compound, symmetry, case, theory, remark, result
Ag2HgSnSe2Te2, Fmm2, -, PET-OMat-S (machine-learned potential), -, V/N 32.0 Å³ per atom
CaSc2ZrO6, R3, shear strain of +2.4% between the [11-20] and [0001] directions, DFT-r2SCAN, -, softest optical mode frequency at q = 0 (negative if unstable) 175.0 cm-1; mean electronic dielectric constant ε∞ 4.173; mean long-wavelength refractive index 2.043
Na3Li2I5, Imm2, -, DFT (LDA), -, calculated band gap Eg 3.08 eV
AlBNP, P3m1, +0.75% biaxial strain parallel to (0001), DFT-r2SCAN, -, length of lattice vector a 3.181 angstrom; unit cell dimension c 5.293 angstrom; density 2.963 g/cm^3; mean distance to the closest neighbouring atom 1.778 angstrom; distance from phosphorus to the closest atom in its first coordination shell 1.985 angstrom; longest P bond length in the first coordination shell 1.985 angstrom
Ba4P2O, Cmce, "+1% biaxial strain in the (001) plane, other dimensions held", PET-MAD-S 1.6 (machine-learned potential), -, ΔE vs. the undeformed cell 1.847 meV per atom; average in-plane stress (tensile positive) 0.902 GPa
Ba2MgCdZn2Se6, C2/m, -0.8% biaxial strain parallel to (010), DFT-r2SCAN, -, εs 15.1
MgCd2Hg2Te5, Imm2, -, MACE-MPA-0 (machine-learned potential), -, E_form -0.45 eV per atom
beta-Y2Si2O7, C2/m, +1% biaxial strain parallel to (001), DFT-PBEsol, without LO-TO splitting, ω_max(Γ) 1043 cm-1
KTiF5, Immm, keeping the KZrF5 lattice, r²SCAN+D3(BJ)-ATM, without LO-TO splitting, ω_max(Γ) 649 cm-1
PNO, I212121, "+1.6% uniaxial strain along [100], other dimensions held", DFT-r2SCAN, -, εs 6.0
Sc2TiN3, Immm, keeping the Sc2ZrN3 lattice, DFT-HSE06, -, DOS within ~0.2 eV of EF 0.215 states/eV per atom
MoPt2-type VNi2, -, -2.4% biaxial strain parallel to (001), DFT-HSE06, -, DOS within ~0.2 eV of EF 0.535 states/eV per atom; mean Fermi velocity ⟨vF⟩ 5.474 10⁵ m/s; ΔE vs. the undeformed cell 17.76 meV per atom; average in-plane stress (tensile positive) -11.27 GPa
Zn2SeTe, I-42d, -, PBEsol+D3, -, total energy with respect to the P3m1 structure -20.93 meV per atom
rutile-type RuO2, -, uniaxially strained by +1% along [100], HSE12s, -, "DOS within ~0.2 eV of EF 0.128 states/eV per atom; ΔE vs. the undeformed cell 0.497 meV per atom; uniaxial stress (+ tensile, − compressive) 1.589 GPa"
Ag2InGaO4, R-3m, "SL with (m, n) = (1, 1)", DFT-r2SCAN, -, electron effective mass m* 0.32 m_0
Cs2KZrOH5, I4mm, uniaxially strained by +0.5% along [100], DFT-PBEsol, -, "ΔE vs. the undeformed cell 0.048 meV per atom; uniaxial stress (+ tensile, − compressive) 0.153 GPa"